Calculated properties

formula; symmetry; system; method; remark; result
free pair of neutral yttrium and iodine atoms; -; most stable electronic state found, E = 0 for the dissociated atoms; scalar-relativistic MP2; not checked against measurements; "interaction energy (0.9 Å apart) 393.6 eV; interaction energy (1 Å apart) 262.0 eV; interaction energy (1.1 Å apart) 179.6 eV; interaction energy (1.2 Å apart) 124.8 eV; interaction energy (1.5 Å apart) 42.64 eV; interaction energy (1.6 Å apart) 28.94 eV"
hexagonal Au2 Ga2 In1; P6_3/mmc, No. 194; -; RPBE + Boltzmann transport; the same calculation in r2SCAN missed its lab check; "phonon-limited resistivity at 373 K (along a) 19.6 μΩ cm; phonon-limited resistivity at 373 K (along c) 35.5 μΩ cm; phonon-limited resistivity at 373 K (averaged over directions) 23.0 μΩ cm"
Si36N22C28H54 model of a-SiCN:H at 39 at% H; -; reaction Si-H + HCl → Si-Cl + H2 of one molecule with one Si-H bond, avg. over 3 typical bond sites; r2SCAN on r2SCAN+rVV10 geometries; "barely checked against measurements; the glass is a bond-switching model; probably about 0.2 eV too low, to judge by coupled cluster on molecules"; "transition-state energy (relative to the free gas and the empty glass) 1.32 eV; activation barrier (from the molecule's lowest state beside the bond) 1.52 eV"
monoclinic Ga1 In1 O4 Zn1; P2/m, No. 10; Al–H defect pair (Al_Ga–H_i), Ga and Zn ordered in rows, charge +1, C1 but nearly Cs symmetry, local vibrational mode: the 3rd highest of 4; r²SCAN; "its lab check passed, but had no case like this; may lie within the host's longitudinal optical band"; "harmonic wavenumber 739 cm-1; harmonic wavenumber (D in place of the defect's H) 736 cm-1"
La-doped wurtzite Ga0.75Sc0.25N with La on 8.33% of cation sites; -; cell and ions relaxed to zero stress, single Ga32Sc12La4N48 SQS cell; PBEsol; the same calculation in r2SCAN+rVV10 missed its lab check; "optical permittivity perpendicular to c 6.62; optical permittivity along c 6.75"
m-HfO2; -; Si–vacancy defect pair (Si_Hf–V_O), net charge +2, at one O lattice position having 3 Hf atoms 2.04 to 2.14 Å away and another having 4 Hf atoms 2.14 to 2.25 Å away; r²SCAN; such values missed their lab check; "initial-state O 1s binding-energy shift from the perfect crystal (one atom 3.0 Å from the defect's centre) 0.55 eV; initial-state O 1s binding-energy shift from the perfect crystal (one atom 3.1 Å from the defect's centre) 0.36 eV; initial-state O 1s binding-energy shift from the perfect crystal (one atom 3.5 Å from the defect's centre, the lower in value of 2 sorts there) 0.46 eV; initial-state O 1s binding-energy shift from the perfect crystal (mean over 2 atoms 3.5 Å from the defect's centre, the higher in value of 2 sorts there) 0.57 eV; initial-state O 1s binding-energy shift from the perfect crystal (one atom 4.8 Å from the defect's centre) 0.82 eV"
β-Si3N4(0001) slab with coverages of 6.0 nm⁻² for Si-H and 6.0 nm⁻² for NH; -; reaction Si-H* + SiMe3(NMe2) → Si-NMe2* + SiHMe3 (SiMe3(NMe2) = (dimethylamino)trimethylsilane), 1.50 nm² supercell; optB88-vdW//r2SCAN+rVV10; not checked against measurements; "reaction energy (from the separated reactants to the adsorbed products) -0.70 eV; reaction energy (from the separated reactants to the separated products) -0.18 eV; desorption energy of the gaseous product 0.52 eV"
gas-phase dissociation Ru(allyl)Br → Ru(allyl) + Br; -; -; CCSD(T)//ωB97X-D3(BJ); not checked against measurements; bond dissociation energy at 0 K 3.61 eV
reaction [Ru(C3H4N2)(H2O)5]²⁺ ⇌ [Ru(C3H4N2)(OH)(H2O)4]⁺ + H⁺ in aqueous solution; -; ligand, in any protonation state: imidazole; PBE0-D3(BJ)/SMD//B3LYP-D4 with no outer waters and a literature proton hydration energy; "the same calculation in ωB97M-V/SMD missed its lab check; the method's mean absolute error on like measurements is 4.1 log units"; pKa at 25 °C 11.1
gas-phase electron–MnBr2 collision process yielding the MnBr⁺ fragment ion, a neutral Br atom and 2 free electrons; -; -; r2SCAN-D4//ωB97X-D3(BJ); not checked against measurements; thermochemical threshold energy at 0 K 11.75 eV
Mo(NtBu)2(NMe2)2 adsorbed on Ru(0001), with a full layer of H in fcc hollows; -; coverage 0.63 per nm², intact; r2SCAN+rVV10; at best metastable, as a reacted form is lower in r2SCAN+rVV10; "net Bader charge on the adsorbate 0.10 e; work function change on adsorption -0.84 eV"
decomposition of the AlH adsorbate to Al and H adatoms on molybdenum (110); -; -; rev-vdW-DF2; -; "Al-H distance in the transition state (breaking bond) 2.25 Å; magnitude of the transition state's imaginary frequency (rigid slab) 480 cm-1; net Bader charge on the adsorbate in the transition state 0.21 e; zero-point correction to the forward barrier -0.04 eV"
bare TiN(100); -; ordered monolayer of the phosphonic acid C12H27O3P (R-PO(OH)2 → RPO3H* + ½ H2, R = dodecyl); r2SCAN+rVV10 on rev-vdW-DF2 geometries; "not checked against measurements; a small difference, which magnifies errors"; "reaction energy per added molecule (on going from 3.20 to 3.74 per nm², negative if favourable) -4.7 eV; reaction energy per added molecule (on going from 3.74 to 4.48 per nm², negative if favourable) -4.7 eV"
hexagonal Co; P6_3/mmc, No. 194; cleavage fracture on a (0001) plane decorated with Re_Co substitutional defects, rhenium sheet concentration 4.78/nm², equivalent to 1 in every 4 primitive planar cells, neutral supercell, split at an interlayer distance of 1.98 Å; r2SCAN on rescaled PBEsol geometries; not checked against measurements; "change in the rigid work of separation per Re atom (from the pure crystal's) 0.24 eV; peak traction (in rigid separation, estimated at PBEsol's peak opening) 35.3 GPa; relative change in the peak traction (from the pure crystal's, estimated at PBEsol's peak opening) 1.8 %"
densified non-crystalline SiO2; -; one Kr atom, at rest in the lowest-energy site of one cell, centered 2.73 Å from the nearest atom of the pristine glass, shortest contact Kr–O 2.93 Å; r2SCAN+rVV10; the glass is a bond-switching model; "Bader charge of Kr 0.02 e; largest displacement of an atom of the glass 0.27 Å; strain energy of the glass 0.16 eV"
Lu-doped wurtzite AlN with Lu on 8.33% of cation sites; -; (0001) layer biaxially strained by +1%, one Al44Lu4N48 quasirandom cell, no configurational averaging; r2SCAN+rVV10; -; "density 4.046 g/cm³; effective polar phonon frequency (perpendicular to c) 636 cm-1; effective polar phonon frequency (along c) 567 cm-1"
amorphous In-Ga-Zn oxide (In:Ga:Zn = 4:1:1); -; "O atom (bonded to 2 In and 1 Ga; 3.84 Å from the defect) at interstitial H (charge -1; as H on metal; nearest metals Zn at 1.6 Å, In at 1.8 Å, In at 3.0 Å, Ga at 3.2 Å and In at 3.2 Å)"; r²SCAN; "not checked against measurements; a learned potential made the glass; usually not the lowest form at this charge; without the cell's charged background, about 0.2 eV higher per unit of positive charge; with the core hole its sign may differ"; "initial-state O 1s binding-energy shift (relative to its element's mean in the defect-free film) 0.10 eV; initial-state O 1s binding-energy shift (relative to the same atom without the defect) 0.08 eV"
amorphous oxide with a metal composition of In:Ga:Zn = 2:1:1; -; "O atom (neighbours Ga at 2.01 Å (which has 5 O), In at 2.03 Å (4 O), In at 2.27 Å (5 O), In at 2.27 Å (5 O); 2.59 Å from the defect) at an O vacancy (charge 0; the missing O was bonded to 4 In; nearest metals In at 1.7 Å, In at 1.9 Å, In at 2.4 Å, In at 2.7 Å and In at 3.6 Å)"; HSE06 ΔSCF on r2SCAN geometries; "not checked against measurements; a learned potential made the glass"; core-level O 1s binding-energy shift (relative to its element's mean in the defect-free film) 0.49 eV
gas-phase reaction Ru(cyclo[CHCHCHCHN])(EtCp) + Si(OH)4 → Ru(cyclo[CHCHCHCHN])(OSi(OH)3) + EtCpH; -; "second reactant: a molecular model of a silanol, in a model with no Si-H; surface modeled: silica; EtCpH: 1-ethylcyclopentadiene"; PBE0-D3(BJ)//ωB97X-D3(BJ); "not checked against measurements; the new group bends back onto the metal, which a surface may not allow"; reaction enthalpy at 298 K 237.1 kJ/mol
amorphous Si2N2O (1.7 NH2/nm², 3.4 OH/nm², 3.4 NH/nm²); -; reaction O-H* + Si2H6 → O-SiH3* + SiH4, 1.18 nm² supercell; ωB97M-V//r2SCAN+rVV10 with a CCSD(T) cluster correction; "r2SCAN+rVV10 missed its lab check on barriers; its edge-sharing tetrahedra may be unusually reactive; one patch of a glass that a learned potential made; the slab has a lower form"; transition-state energy (relative to the separated reactants) 1.34 eV
gas-phase dissociation As(tBu)Cl2⁺ → AsCl2 + tBu⁺; -; -; ωB97M-V//ωB97X-D3(BJ); not checked against measurements; dissociation energy at 0 K 0.29 eV
slab of Si(110) whose top-layer atoms are each capped with one H; -; etch step (*Si)(*SiH)2SiH + HF(g) + H2O(g) → (*Si)(*SiH)2SiF + H2(g) + H2O(g) (HF replacing H, with H2O as the proton's relay), 1.25 nm² surface cell; HSE06-D3(BJ)//r2SCAN+rVV10 with a CCSD(T) cluster correction; not checked against measurements; "co-adsorption energy of both molecules before reaction (negative if bound) -0.58 eV; reaction energy (from the separated reactants to the separated products) -0.91 eV; reaction energy (from the separated reactants to the adsorbed products, before desorption) -1.17 eV; desorption energy of both gaseous products 0.26 eV"
the third transition state in the aqueous cleavage of the In-Sb bond of InCl2(H2O)-SbH2 (a cluster model of InSb) by HF; -; "3 further explicit waters, etchant at 1 mol/L, a path on which the metal first binds the new group; at this point: In-Sb breaks"; ωB97M-V/SMD//B3LYP-D4; the vibrations don't confirm a saddle; "In-Sb Wiberg bond order (bond to the leaving group) 0.10; intrinsic atomic orbital charge on the central In 1.34 e; intrinsic atomic orbital charge on the leaving Sb 0.37 e"
the gas-phase reaction BMeF2 → BF2 + Me; -; -; PBE0-D3(BJ); -; "B-C distance to the leaving ligand in the reactant 1.554 Å; total Wiberg-Mayer bond order to the leaving ligand 1.01; relaxed force constant of the bond that breaks 402 N/m; Bader charge on the leaving ligand in the reactant -0.63 e; electronic dissociation energy to unrelaxed fragments 507 kJ/mol"
gaseous Rh(PF3)⁺; -; triplet, cation of: (trifluorophosphine)rhodium; r2SCAN-D4//ωB97X-D3(BJ); the singlet is spin-contaminated, so the true gap is probably about twice this; electronic energy of the singlet relative to the triplet 0.29 eV
amorphous oxide with a metal composition of In:Ga:Zn = 1:3:6; -; "Ga atom (bonded to 4 O; 3.71 Å from the defect) at an O vacancy holding two H (charge 0; as two H on metals; the missing O was bonded to 1 Ga and 3 Zn; nearest metals Ga at 1.9 Å, Zn at 2.0 Å, Zn at 2.0 Å, Zn at 2.3 Å and Ga at 3.4 Å)"; LAK on r2SCAN geometries; "such values missed their lab check; a learned potential made the glass"; quadrupole coupling C_Q of ⁷¹Ga 24.2 MHz
N_O in amorphous In-Ga-Zn-O (In:Ga:Zn = 2:3:1); -; 0 charge state, N coordinated by two Ga (1.89, 1.92 Å) and one In (2.09 Å); r²SCAN; a learned potential made the glass; Bader charge of that N -1.14 e
free-standing (101) slab of tetragonal (P42/nmc) Hf0.5Zr0.5O2 with 6 cation layers; -; indexed with a = 3.6 Å, b = 3.6 Å, c = 5.2 Å, alternating Hf/Zr layers, no adsorbates; r2SCAN+rVV10; not checked against measurements; "surface energy (mean of both faces) 1.51 J/m2; energy relative to the bulk monoclinic (P21/c) phase 448.7 meV per cation; energy of the crystal that it was cut from relative to the bulk monoclinic (P21/c) phase 94.9 meV per cation; magnitude of the difference between its faces' vacuum levels 0.02 eV"
amorphous indium zinc oxide (In:Zn = 1:3 in atomic ratio) with interstitial hydrogen; -; Δμ = 0 relative to ½H2, E_F = CBM, sample 2 with 153 atoms; r²SCAN; "a learned potential made the glass; not checked against measurements"; "formation energy at the most stable site (charge +1) -1.58 eV; formation energy at the most stable site (charge -1, counting only the hydride at -1) 1.19 eV"
reaction ring-C6* → chain-C6* on Si-terminated PtSi(011) (axes b < a < c); -; chain-C6: a chain of bare carbon atoms, ring-C6: a ring of bare carbon atoms; harmonic transition-state theory on optB88-vdW//rev-vdW-DF2; "the same calculation in rev-vdW-DF2 missed its lab check on barriers; the surface itself rearranges"; "log10 of the forward rate constant in s⁻¹ (200 °C) 9.9; log10 of the forward rate constant in s⁻¹ (300 °C) 10.5; log10 of the forward rate constant in s⁻¹ (400 °C) 10.9; log10 of the backward rate constant in s⁻¹ (300 °C) -1.8"
gas-phase ion-pair formation e⁻ + SeCl(NHMe) → Se(NHMe)⁺ + Cl⁻ + e⁻; -; -; CCSD(T)//ωB97X-D3(BJ); not checked against measurements; thermochemical threshold energy at 0 K 6.99 eV
aqueous-phase Ga–N bond scission in the GaN cluster model Ga(OH)2(H2O)-NHGa(OH)2(H2O) by CH3COOH; -; 3 additional explicit water molecules, 1 M etchant, pathway in which the metal first binds the incoming group; PBE0-D3(BJ)/SMD//B3LYP-D4; "this method missed its lab check; the metal has fewer neighbors than in many solids, so may react far more easily than its film; the metal may hold too few waters; ωB97M-V's barriers on metals are below measured ones; forms with a further bridge, which can be much lower, were left out"; "Gibbs energy barrier at 25 °C (largest rise from the reactants or any minimum reached first) 43.8 kJ/mol; log10 of the Eyring rate per bond in s⁻¹ (25 °C, 1 mol/L of etchant) 5.1"